| Compound | Space group | Method | Remark | Maximum zone-center phonon frequency (no LO-TO splitting) [cm⁻¹] |
|---|---|---|---|---|
| Fe7Co | I4/mmm | EAM (force field) | without LO-TO splitting | 301 |
| Y2MnS4 | Fd-3m | PET-OMat-S (machine-learned potential) | without LO-TO splitting | 317 |